DFT results

Q: What does r²SCAN+rVV10 give for NaTl2CuSiTe4 [Ima2]?
A: The density is 6.14 g/cm³, the energy above the convex hull of competing phases is 49 meV per atom and the atomisation energy per atom is 3.09 eV/atom.

Task: estimate the r2SCAN meta-GGA result for Ca3Ag4Au3 [Pnma].
Answer: density 8.59 g/cm³, energy above the convex hull of competing phases 26 meV per atom, atomisation energy per atom 3.29 eV/atom and DOS at the Fermi level 0.34 per eV per atom

Task: estimate the r2SCAN meta-GGA result for ZnNbF6 [Pmn21].
Answer: density 4.74 g/cm³, energy above the convex hull of competing phases 41 meV per atom and atomisation energy per atom 4.62 eV/atom

Q: What does r²SCAN+rVV10 give for BeGaSiP3 [P2221]?
A: The density is 3.11 g/cm³, the energy above the convex hull of competing phases is 17 meV per atom and the atomisation energy per atom is 4.19 eV/atom.

Q: What does r2SCAN meta-GGA give for BaMnSbSe4 [P-1]?
A: The density is 4.54 g/cm³, the energy above the convex hull of competing phases is 109 meV per atom and the atomisation energy per atom is 3.55 eV/atom.

As measured, NbO2F (cubic, Pm-3m) has a density of 4 g/cm³ (298 K).
Task: estimate the r2SCAN meta-GGA result for NbO2F [Pc].
Answer: density 4.02 g/cm³ and atomisation energy per atom 6.31 eV/atom

Task: estimate the r²SCAN+U result for CuCdO2 [P21/m].
Answer: density 6.83 g/cm³ and energy above the convex hull of competing phases 82 meV per atom

Task: estimate the r2SCAN meta-GGA result for TcCo3 [P63/mmc].
Answer: density 10.04 g/cm³, energy above the convex hull of competing phases 144 meV per atom, atomisation energy per atom 4.97 eV/atom and DOS at the Fermi level 0.88 per eV per atom